First-principles data

| crystal | system | method | remark | electric quadrupole coupling constant C_Q of the O-17 nucleus [MHz] |
|---|---|---|---|---|
| am-InGaZnO4 | O atom (bonded to 1 In, 2 Ga and 1 Zn; to 2 Ga and 1 Zn without the defect; 3.46 Å from the defect) at interstitial H (charge -1; as a hydroxyl; nearest metals Ga at 2.4 Å, Ga at 2.6 Å, Zn at 2.9 Å, In at 2.9 Å and Zn at 3.0 Å) | HSE06 on r2SCAN geometries | such values missed their lab check; a learned potential made the glass; it may ionize in a larger cell; metals trap two of the electrons, and in HSE06 such forms are almost never as stable as charge +1; includes a lasting rearrangement of the glass | 3.85 |